Calculated properties

| crystal | symmetry | system | method | QTAIM (Bader) net atomic charge of Sb at the saddle point [e] | Sb magnetic moment at the saddle point [μ_B] | transition-state relaxation volume [Å³] | closest Sb-W contact in the saddle-point configuration [Å] |
|---|---|---|---|---|---|---|---|
| W | Pm-3n | Sb migration by the vacancy mechanism, on W's site, paired with a vacancy of W | DFT-r2SCAN | -0.56 | 0 | -2.8 | 2.77 |